[DFT-r2SCAN] Ru7C (R-3m, no. 166): net magnetization = 0.0 μB per atom
[DFT-r2SCAN] half-Heusler FeVSb: cell volume per atom = 17 Å^3/atom
[DFT-r2SCAN] L10 NiFe: ΔH_f = -0.1 eV/atom
[r2SCAN+rVV10] NbSn2SiS6 (R-3m, no. 166): cell volume per atom = 22 Å^3/atom
[diffusion Monte Carlo on cohesion (with LDA's fixed nodes)] Be2Mg2ON2 (R-3m, no. 166): cohesive energy E_coh from diffusion quantum Monte Carlo = 4.92 eV/atom
[DFT-r2SCAN] Pt2Co6C (Fm-3m, no. 225): ΔH_f = 0.1 eV/atom
[DFT-r2SCAN] Ta3O4N (P321): crystal density = 10.87 g cm⁻³, E_hull (compound itself excluded from the hull) = 53 meV/atom, cohesion energy = 7.47 eV/atom, DOS at E_F = 0.01 per eV per atom
[DFT-r2SCAN] ZnK2H2O (Cmcm, no. 63): cell volume per atom = 18 Å^3/atom
[DFT-r2SCAN] Mn2Pd (Cmcm): cell volume per atom = 15 Å^3/atom
[DFT-r2SCAN] Ba2Ti2Te5 (P21/m) (remark: the magnetic order is undecided): largest site-resolved magnetic moment = 0.96 μB, J_s = 0.07 T, energy change from FM to the most stable non-FM ordering = 0.0 meV per magnetic atom
[DFT-r2SCAN] In3Ti4B2 (C2/m, no. 12): ΔH_f = -0.5 eV/atom
[r2SCAN+rVV10] SbSe3 (P2_1, no. 4): net magnetization = 0.0 μB per atom
[r2SCAN+rVV10] AgScZrTe4 (P2/m): crystal density = 6.28 g cm⁻³, cohesion energy = 4.32 eV/atom, DOS at E_F = 0.02 per eV per atom
[r2SCAN+rVV10] zinc blende HgO: ΔH_f = -0.3 eV/atom [measured: HgO (Pnma): formation enthalpy = -90.8 kJ/mol, or -0.471 eV/atom (298 K)]
[r2SCAN+U] SnNiO3 (Cmcm, no. 63): net magnetization = 0.0 μB per atom
[DFT-r2SCAN] MnAl2 (Immm): computed bandgap = 0.0 eV
[DFT-r2SCAN] Ru3ErO9 (P-3m1, no. 164): ΔH_f = -1.6 eV/atom
[DFT-r2SCAN] Al3CuO6 (Pna2_1, no. 33): largest site-resolved magnetic moment = 1.04 μB, J_s = 0.00 T, energy change from FM to the most stable non-FM ordering = -9 meV per magnetic atom
[r2SCAN+U] Ti2Ge2O5 (P2_1, no. 4): cell volume per atom = 13 Å^3/atom
[DFT-r2SCAN] Fe6Ni2Al (R-3): net magnetization = 1.9 μB per atom
[HSEsol] KLi3TiS4 (P-43m): ΔH_f = -1.5 eV/atom
[DFT-r2SCAN] ScFe2Sn (Fm-3m), no spin: crystal density = 7.85 g cm⁻³, cohesion energy = 4.01 eV/atom, DOS at E_F = 1.359 per eV per atom
[r2SCAN+rVV10] PdHg2 (P4/mmm): cell volume per atom = 22 Å^3/atom
[the RPA on formation and cohesion (on r2SCAN's orbitals)] TaRhO4 (I4_1md, no. 109): E_f (RPA) = -2.10 eV/atom, cohesive energy E_coh from ACFDT-RPA = 6.03 eV/atom